monoclinic Li$_2$AgAl$_3$O$_6$ (C2/m), biaxially strained by -2.4% in the (001) plane, cell otherwise fixed by GGA-PBE => electron effective mass m* 0.48 m₀
rhombohedral TiSiO$_4$ (R-3m) by GGA-PBEsol => electron effective mass m* 3.07 m₀
NaCl-type CaTe by revPBE => electron effective mass m* 0.38 m₀
trigonal Cs$_3$Sb$_2$Cl$_9$ (P321), at p = 8 GPa by revPBE+D3(BJ) => electron effective mass m* 0.37 m₀
orthorhombic GaAlPAs (Pmm2), uniaxial strain ε = -2.4% along [010] by GGA-PBEsol => electron effective mass m* 0.32 m₀
monoclinic TiGeSiO$_6$ (P2), uniaxial strain ε = -3.6% along [001] by r2SCAN meta-GGA (remark: doubtful) => electron effective mass m* 3.57 m₀
BiSbTe$_3$, freestanding sheet, biaxial strain ε$_∥$ = +0.75% by WC => electron effective mass m* 0.09 m₀
smithsonite (ZnCO$_3$) (R-3c), +1% (0001) biaxial strain by GGA-PBEsol => electron effective mass m* 0.66 m₀